First-principles data

formula; space group; case; method; remark; result
Zr3Mn4Ge4; Immm; -; r2SCAN, quasi-harmonic to first order; -; "mean linear thermal expansion coefficient at room temperature from r2SCAN 10.9 10⁻⁶/K; average linear thermal expansion coefficient from 300 to 1000 K calculated with r2SCAN 11.4 10⁻⁶/K; r2SCAN-calculated mean Grüneisen constant at room temperature 1.51; (∂P/∂T)_V at room temperature (r2SCAN) 3.53 MPa/K"
Al5Si; P4/mmm; -; r2SCAN meta-GGA; -; "mass per unit volume 2.91 g/cm3; energy above the lowest-energy combination of other phases 100 meV atom⁻¹; cohesive energy 3.67 eV per atom; density of states at the Fermi level 0.37 per eV per atom"
BaFe2O4; Cmc2_1; -; PBEsol+DMFT at 600 K with no U on the anions; -; "threshold energy hν for an absorption coefficient of 5 per μm (insulator, DMFT) 3.1 eV; α(633 nm) from DMFT 0.0 per μm; DMFT reflectance at 633 nm 11 %; paramagnetic-phase gap from DMFT optics 2.4 eV; α_sol (200 nm film, DMFT) 7.9 %"
Hg2SiF5; P21/m; (100) surface; r2SCAN+rVV10; perhaps lowered by a distortion; E_surf 0.24 J/m^2
Ba2ZnAs2; Ibam; -; r2SCAN meta-GGA; -; K0 41 GPa
VNiP; Pnma; (100) surface; r2SCAN meta-GGA; -; work function 3.59 eV
AlGeSe; R-3m; -; HSE06 hybrid DFT; -; calculated minimum direct band gap 1.45 eV
defect chalcopyrite MnGa2Se4; -; -; r2SCAN meta-GGA; -; "thermal-conductivity-weighted median phonon mean free path at room temperature from r2SCAN BTE calculations 88.4 nm; relative weight of four-phonon processes in the scattering of heat-conducting phonons at room temperature (r2SCAN Boltzmann transport) 8.4 %"
Th2C2As; C2/c; -; r2SCAN meta-GGA; -; net spin moment 0.00 μ_B/atom
Er3CSe2; P-3m1; -; r2SCAN meta-GGA; -; K0 100 GPa
Ca2CoTaO6; P2_1/c; -; r2SCAN+U; -; K0 195 GPa
Nb4CuSi; P4/mcc; -; phonons alone in r2SCAN, at 300 K; -; "electronic mean free path ℓ at room temperature from r²SCAN, with any spin–orbit coupling correction included 2.2 nm; phonon contribution to the electrical resistivity at room temperature at the r2SCAN level, with any spin-orbit coupling (SOC) correction included 72.56 micro-ohm cm"
Nd4AsTe3; Cmmm; -; r2SCAN+rVV10; -; "hyperbolic bandwidth 0.00 eV; C* (CIE L*C*h) 9; L* 52; a* value 4; color coordinate b* -8; lowest of the three principal plasma energies 3.08 eV"
LaGe; Cmcm; -; r2SCAN meta-GGA; -; "mass per unit volume 6.50 g/cm3; energy above the lowest-energy combination of other phases 11 meV atom⁻¹; cohesive energy 4.84 eV per atom; density of states at the Fermi level 0.55 per eV per atom"
Zr2ZnN; Cmcm; -; Meep, on r2SCAN; -; "wire-grid ER (365 nm) 23.9 dB; TM transmittance of the wire grid at 365 nm 65 %"
(130) ThCo2Ni3 surface; Cmmm; -; r2SCAN meta-GGA; -; work function 3.83 eV